Simulation summary

[GGA-PBEsol] Ag2SiSe3 (C2/c): ΔEf = -0.13 eV atom⁻¹
[SCAN] CuCNTe (No. 160) (remark: doubtful: it includes the strain energy of another functional's geometry): ΔEf = 0.32 eV atom⁻¹
[optB88-vdW] GaInSc2S6 (No. 6): ΔEf = -1.46 eV atom⁻¹
[RPA@r2SCAN] full-Heusler TiFe2Ge (Fm-3m): ΔEf = -0.43 eV atom⁻¹
[r²SCAN] Zn4Sc3Y (No. 123): ΔEf = -0.40 eV atom⁻¹
[r²SCAN] Al5As3Bi2 (No. 160): ΔEf = -0.31 eV atom⁻¹
[RPA@r2SCAN] CuPdSc2 (No. 123): ΔEf = -0.60 eV atom⁻¹
[HSE] Cu3NiLa2 (No. 25): ΔEf = -0.23 eV atom⁻¹